DFT results

compound, symmetry, method, remark, volume [Å³ per atom]
Co₂Cr, "Cmcm, no. 63", PET-OMat-S (machine-learned potential), -, 11
Ti6Nb3FeCo2, Cmmm, r²SCAN, doubtful, 15
InGa7Al2As2Sb8, Pm, N12, -, 28
Ru₃ScTi₂, "P4/mmm, no. 123", PBEsol, -, 15